DFT results

Q: What does r²SCAN+rVV10 give for polar orthorhombic Hf0.5Zr0.5O2 (space group 29) with cation-site Sr at 3.12% and compensating O vacancies on 1.56% of the O sublattice (+1% biaxial strain relative to the polar phase's (111) plane, lowest-energy orientation for this phase, one Zr16Hf15SrO63 SQS cell)?
A: The effective coordination number of Sr is 6.3, the mean bond length of Sr is 2.448 Å, the effective coordination number of Hf is 6.7, the mean bond length of Hf is 2.134 Å, the effective coordination number of Zr is 6.6 and the mean bond length of Zr is 2.148 Å.